{"formula": "gaseous InHI2⁺", "case": "doublet, cation of: hydridodiiodoindium", "xc": "ωB97X-D3(BJ)", "E_ZPE [eV]": 0.205}
{"formula": "gaseous GaMe2(OSiH3)⁺", "case": "doublet, cation of: dimethyl(siloxo)gallium", "xc": "ωB97X-D3(BJ)", "E_ZPE [eV]": 2.720}
{"formula": "gaseous InMe2(OPh)⁺", "case": "doublet, cation of: dimethyl(phenoxo)indium", "xc": "ωB97X-D3(BJ)", "E_ZPE [eV]": 4.529}
{"formula": "gaseous GaH3(PH3)⁺", "case": "doublet, in loosely held pieces, cation of: trihydrido(phosphine)gallium", "xc": "ωB97X-D3(BJ)", "E_ZPE [eV]": 1.267, "lowest harmonic frequency [cm⁻¹]": 67, "highest ν_harm [cm⁻¹]": 4202}
{"formula": "gaseous SnMe2(NMe2)⁺", "case": "singlet, cation of: (dimethylamido)dimethyltin", "xc": "ωB97X-D3(BJ)", "E_ZPE [eV]": 4.247}
{"formula": "gaseous CH2(SiH3)2⁺", "case": "doublet, cation of: 1,3-disilapropane", "xc": "ωB97X-D3(BJ)", "E_ZPE [eV]": 2.046}
{"formula": "gaseous GaF3(CO)", "case": "name: carbonyltrifluorogallium", "xc": "ωB97X-D3(BJ)", "E_ZPE [eV]": 0.366, "lowest harmonic frequency [cm⁻¹]": 56, "highest ν_harm [cm⁻¹]": 2334}
{"formula": "gaseous ZnCl(O2CH)⁻", "case": "doublet, anion of: chloro(formato)zinc", "xc": "ωB97X-D3(BJ)", "E_ZPE [eV]": 0.640, "lowest harmonic frequency [cm⁻¹]": 71, "highest ν_harm [cm⁻¹]": 2943}
{"formula": "gaseous phenol", "xc": "ωB97X-D3(BJ)", "E_ZPE [eV]": 2.881}
{"formula": "gaseous ZrBr2⁻", "case": "doublet, anion of: zirconium dibromide", "xc": "ωB97X-D3(BJ)", "remark": "a ground state's spin is unsure", "E_ZPE [eV]": 0.034}
{"formula": "gaseous Si(SiH3)3⁻", "case": "singlet, anion of: tris(silyl)silicon", "xc": "ωB97X-D3(BJ)", "E_ZPE [eV]": 2.049}
{"formula": "gaseous SnH2F⁺", "case": "singlet, cation of: fluorodihydridotin", "xc": "ωB97X-D3(BJ)", "E_ZPE [eV]": 0.410}